Calculated properties

Crystal & Space group & Case & Functional & Remark & Result \\
\hline
VTiCN & R3m, No. 160 & -1.2% [0001] uniaxial strain & GFN1-xTB (tight binding) & - & cell volume per atom 8.7 A^3/atom \\
CaMg9Co2 & P6/mmm & +1.6% uniaxial strain along [1-100] & PBEsol & - & cell volume per atom 22.1 A^3/atom \\
ordered Sn0.125Si0.875 & P-43m, No. 215 & - & GFN1-xTB (tight binding) & - & cell volume per atom 23.0 A^3/atom \\
B2NP & R3m, No. 160 & (11-20) biaxial strain, ε = +1.6% & PET-MAD-S 1.6 (machine-learned potential) & - & elastic strain energy 6.958 meV atom⁻¹; mean in-plane stress (negative in compression) 7.586 GPa \\
CsInSe & Cmcm & - & r2SCAN & - & crystallographic density D_x 4.596 g/cc; average nearest-neighbour interatomic distance 3.068 angstrom; a 7.448 angstrom; cell parameter along the b axis 10.16 angstrom; unit cell dimension c 6.241 angstrom; mean bond length between the In site and its 2 nearest neighbours 2.915 angstrom \\
YPb2TaO6 & Pmm2, No. 25 & - & MACE-MPA-0 (machine-learned potential) & - & frequency of the lowest Γ-point optical mode (negative values denote imaginary frequencies) -76.96 cm-1 \\
Lu4ScGaAl2O12 & R3, No. 146 & -1.2% [1-100] uniaxial strain & PBE & doubtful: it includes the strain energy of another functional's geometry & elastic strain energy 3.267 meV atom⁻¹ \\
Hg2BiBr & R-3m, No. 166 & - & LDA & - & density of states N(E) averaged over approximately E_F ± 0.2 eV 0.489 states/eV per atom; mean Fermi speed 5.607 10⁵ m/s \\
LiCu7O4 & P2/m, No. 10 & - & PBEsol & - & hole conductivity effective mass (directional harmonic mean) 0.441 m_e \\
CaF2 & P4_2/mnm, No. 136 & P = 2.5 GPa & rSCAN & doubtful: it includes the strain energy of another functional's geometry & ΔH relative to the CaF₂-type structure 123.2 meV atom⁻¹ \\
AgPd2AuSb2 & P3m1, No. 156 & - & PBEsol & - & density of states N(E) averaged over approximately E_F ± 0.2 eV 0.415 states/eV per atom \\
Sc5N4P & I4/m, No. 87 & - & PET-MAD-S 1.6 (machine-learned potential) & - & cell volume per atom 12.7 A^3/atom \\